formula & symmetry & system & method & remark & surface energy γ [J m⁻²] \\
\hline
defect chalcopyrite Al2CdTe4 (101) surface & - & - & r²SCAN+rVV10 & - & 0.6 \\
SnCd3Hg3TlAs3Se12 (010) surface & P1 & - & r²SCAN+rVV10 & - & 0.4 \\
In4Se (310) surface & I4/m & - & r²SCAN+rVV10 & - & 0.3 \\
Ti2Gd2O7 pyrochlore (110) surface & - & - & r²SCAN & - & 1.2 \\
Bi2Sn2Ba (01-15) surface & R-3m & - & r²SCAN & - & 0.3 \\
Be11SrAs2P6 (107) surface & I-4m2 & - & r²SCAN+rVV10 & - & 0.8 \\
Nb3TiTe3I5 (01-15) surface & R3m & - & r²SCAN+rVV10 & may be polar & 0.5 \\
AuGaTe2 & I-42d & (110) surface & r²SCAN & - & 0.2 \\
Ag2BiZn2GaTe2O12 & I41/acd & (110) surface & r²SCAN & perhaps lowered by a distortion & 1.0 \\
Ti3Mn3GaGe2 & P-62m & (10-11) surface & r²SCAN & - & 2.0 \\
Cu3K2Se3 (130) surface & Cmc21 & - & r²SCAN+rVV10 & perhaps lowered by a distortion & 0.3 \\
NiTaHf (332) surface & P4/mbm & spin polarisation off & r²SCAN & - & 2.4 \\
DyNi3Al9 & R32 & (10-11) surface, no spin & r²SCAN & - & 1.7 \\
ZrRbCsTe3 (110) surface & Pbcm & - & r²SCAN & - & 0.2 \\
AgCuLi4Sb2 (100) surface & P-4m2 & - & r²SCAN+rVV10 & - & 0.7 \\
Ir2RhNi2 (015) surface & Immm & - & r²SCAN & - & 2.2 \\